Computed values

Formula, Symmetry, Theory, Result
C20H16Br2CuN8S2, P-1, r2SCAN+rVV10 shifted to the HSE06 gap, onset of direct absorption at 1 per μm 2.88 eV; calculated onset above band gap 0.04 eV; onset of direct absorption at 10 per μm 4.12 eV; direct absorption at 589 nm 0.00 per μm; efficiency of an ideal solar cell 0.5 μm thick by direct absorption 3.9 %
AgCuAs2Se4, Fmm2, r2SCAN+rVV10, volume 21 Å³ per atom